r2SCAN meta-GGA gives MoB₄ (molybdenum boride) [P6₃/mmc] a total magnetic moment per atom of 0.00 μ_B/atom. r2SCAN meta-GGA predicts that O4 Sb1 V1 [C2/c] has a total magnetic moment per atom of 0.00 μ_B/atom.